Calculations on Ti3NiAgAl intermetallic [I4/mmm, no. 139] with DFT-HSE06 (remark: doubtful: it includes the strain energy of another functional's geometry) yield a Ti3Ni2Al–Ti3Ag2Al mixing energy (P4/mmm endmembers as reference) of 100.4 meV atom⁻¹.